Compound & System & Functional & Remark & Solute binding energy relative to a substitutional site in bulk Cu, negative if bound [eV] \\
\hline
Ag at the fcc Cu Σ17(410)[001] symmetric tilt grain boundary & substitutional at the most compressed Cu site, one solute per 0.79 nm² & r2SCAN meta-GGA & this method missed its lab check & 0.32 \\